First-principles data

| formula | symmetry | case | theory | remark | result |
|---|---|---|---|---|---|
| Ta3Ni20B6 | Fm-3m | dilute Cu solute | r2SCAN meta-GGA | it replaces Ta; with a chemical potential of -1.67 eV for the replaced atom | heat of solution with respect to the pure elemental solute -0.03 eV |
| tetragonal Cr$_{2}$B | - | dilute limit of Mn doping | r2SCAN meta-GGA | it replaces Cr; with a chemical potential of 0.0 eV for the replaced atom | heat of solution with respect to the pure elemental solute -0.03 eV |
| eta-AuSn4 | Ccce | dilute Ca solute | r2SCAN meta-GGA | it replaces Sn; with a chemical potential of 0.0 eV for the replaced atom | heat of solution with respect to the pure elemental solute -1.71 eV |
| L10 MnPt | - | dilute limit of Ru doping | r2SCAN meta-GGA | it replaces Pt; with a chemical potential of -1.32 eV for the replaced atom | heat of solution with respect to the pure elemental solute -0.04 eV |
| Pt$_{2}$Te$_{3}$ | R$\bar{3}$m | dilute limit of Al doping | r²SCAN+rVV10 | it replaces Te; with a chemical potential of -0.52 eV for the replaced atom | heat of solution with respect to the pure elemental solute -0.48 eV |
| L10 FePd | - | dilute limit of Ta doping | r2SCAN meta-GGA | it replaces Fe; with a chemical potential of -0.02 eV for the replaced atom | heat of solution with respect to the pure elemental solute -0.48 eV |
| V6C5 | P3112 | dilute Zn solute | r2SCAN meta-GGA | it replaces V; with a chemical potential of -1.21 eV for the replaced atom | heat of solution with respect to the pure elemental solute 2.45 eV |
| ErMnNi$_{4}$ | F$\bar{4}$3m | dilute limit of Si doping | r2SCAN meta-GGA | it replaces Ni; with a chemical potential of -0.27 eV for the replaced atom | heat of solution with respect to the pure elemental solute -1.42 eV |
| face-centered cubic Au | - | dilute limit of Ru doping | r2SCAN meta-GGA | it replaces Au | heat of solution with respect to the pure elemental solute 1.37 eV; heat of solution ΔH$_{sol}$ at the solubility limit 1.37 eV; solute misfit volume -2.6 Å³ per solute atom; magnetic moment of the solute atom 1.8 μB; strongest solute–vacancy binding energy among neighboring sites -0.15 eV |
| TiAl$_{3}$ | I4/mmm | dilute limit of Te doping | r2SCAN meta-GGA | it replaces Al; with a chemical potential of -0.34 eV for the replaced atom | heat of solution with respect to the pure elemental solute 0.54 eV |
| L21 Co$_{2}$FeSi | - | dilute limit of Bi doping | r2SCAN meta-GGA | it replaces Si; with a chemical potential of -1.23 eV for the replaced atom | heat of solution with respect to the pure elemental solute 3.21 eV |
| tetragonal perovskite SrRuO$_{3}$ | I4/mcm | dilute limit of Ag doping | r2SCAN meta-GGA | it replaces Sr; with a chemical potential of -5.42 eV for the replaced atom | heat of solution with respect to the pure elemental solute 0.91 eV |
| post-perovskite CaIrO$_{3}$ | - | dilute limit of Ga doping | r2SCAN meta-GGA | it replaces Ir; with a chemical potential of -0.12 eV for the replaced atom | heat of solution with respect to the pure elemental solute -2.79 eV |
| hcp Hf | - | dilute limit of Mo doping | r2SCAN meta-GGA | it replaces Hf | heat of solution with respect to the pure elemental solute 1.21 eV; heat of solution ΔH$_{sol}$ at the solubility limit 1.46 eV; solute misfit volume -7.6 Å³ per solute atom; magnetic moment of the solute atom 0.7 μB |
| Ti$_{3}$AlC$_{4}$ | Pm$\bar{3}$m | dilute limit of Zn doping | r2SCAN meta-GGA | it replaces C; with a chemical potential of 0.0 eV for the replaced atom | heat of solution with respect to the pure elemental solute 0.96 eV |
| CuAl2-type Fe$_{2}$B | - | dilute substitutional oxygen impurity at the boron site (OB) | r2SCAN meta-GGA | with a chemical potential of -0.73 eV for the replaced atom | heat of solution with respect to the pure elemental solute 0.11 eV |
| 2H-TaS$_{2}$ | - | dilute substitutional carbon impurity at the sulfur site (CS) | r²SCAN+rVV10 | with a chemical potential of -0.52 eV for the replaced atom | heat of solution with respect to the pure elemental solute 2.34 eV |
| Zr2TaRu5Si2 | P4/mbm | dilute W solute | r2SCAN meta-GGA | it replaces Ta; with a chemical potential of -1.09 eV for the replaced atom | heat of solution with respect to the pure elemental solute 0.61 eV |
| hcp Zr | - | dilute limit of Sc doping | r2SCAN meta-GGA | it replaces Zr | heat of solution with respect to the pure elemental solute -0.13 eV; heat of solution ΔH$_{sol}$ at the solubility limit 0.05 eV; solute misfit volume 0.1 Å³ per solute atom; strongest solute–vacancy binding energy among neighboring sites -0.03 eV |
| beta-Mn$_{3}$Al$_{9}$Si | - | dilute limit of P doping | r2SCAN meta-GGA | it replaces Si; with a chemical potential of -0.37 eV for the replaced atom | heat of solution with respect to the pure elemental solute -0.17 eV |
| WC-type MoN | P$\bar{6}$m2 | dilute limit of Pt doping | r2SCAN meta-GGA | it replaces Mo; with a chemical potential of 0.0 eV for the replaced atom | heat of solution with respect to the pure elemental solute 2.73 eV |
| Ta$_{3}$GaC$_{2}$ | P6$_{3}$/mmc | dilute limit of P doping | r2SCAN meta-GGA | it replaces Ga; with a chemical potential of -0.29 eV for the replaced atom | heat of solution with respect to the pure elemental solute 0.29 eV |
| fcc Ag | - | dilute limit of Cu doping | r2SCAN meta-GGA | it replaces Ag | heat of solution with respect to the pure elemental solute 0.42 eV; heat of solution ΔH$_{sol}$ at the solubility limit 0.42 eV; solute misfit volume -5.3 Å³ per solute atom; strongest solute–vacancy binding energy among neighboring sites -0.02 eV |
| MnCu$_{3}$ | Pm$\bar{3}$m | dilute limit of In doping | r2SCAN meta-GGA | it replaces Mn; with a chemical potential of -0.18 eV for the replaced atom | heat of solution with respect to the pure elemental solute -0.15 eV |
| Ga$_{2}$Ti$_{7}$O$_{6}$ | C2/m | dilute limit of Ag doping | r2SCAN meta-GGA | it replaces Ga; with a chemical potential of -0.45 eV for the replaced atom | heat of solution with respect to the pure elemental solute 1.07 eV |
| beta1-Cu$_{3}$Al | - | dilute limit of Bi doping | r2SCAN meta-GGA | it replaces Al; with a chemical potential of -0.61 eV for the replaced atom | heat of solution with respect to the pure elemental solute 2.01 eV |
| ScAg$_{2}$Al | Fm$\bar{3}$m | dilute limit of Ba doping | r2SCAN meta-GGA | it replaces Sc; with a chemical potential of -1.0 eV for the replaced atom | heat of solution with respect to the pure elemental solute 1.43 eV |
| Mn | I$\bar{4}$3m | dilute limit of Sb doping | r2SCAN meta-GGA | it replaces Mn | heat of solution with respect to the pure elemental solute -0.15 eV; solute misfit volume 3.6 Å³ per solute atom |
| YNi$_{4}$As$_{2}$ | P4$_{2}$/mnm | dilute limit of Sn doping | r2SCAN meta-GGA | it replaces As; with a chemical potential of -0.96 eV for the replaced atom | heat of solution with respect to the pure elemental solute 0.56 eV |
| L10-ordered MnIr | - | dilute limit of Te doping | r2SCAN meta-GGA | it replaces Ir; with a chemical potential of -0.66 eV for the replaced atom | heat of solution with respect to the pure elemental solute 0.95 eV |
| NbNiP | Pnma | dilute limit of Sn doping | r2SCAN meta-GGA | it replaces P; with a chemical potential of -1.51 eV for the replaced atom | heat of solution with respect to the pure elemental solute 1.32 eV |
| beta′-CuZn | - | dilute limit of Zr doping | r2SCAN meta-GGA | it replaces Zn; with a chemical potential of -0.18 eV for the replaced atom | heat of solution with respect to the pure elemental solute 0.52 eV |